First-principles data

We ran DFT (PBEsol) on BaGaHgZn2 (Imm2) (at 2 GPa) and found that its volume is 21.9 Å³ per atom. We ran DFT (PBEsol) on AlBaRhZr (F-43m) and found that its volume is 20.3 Å³ per atom.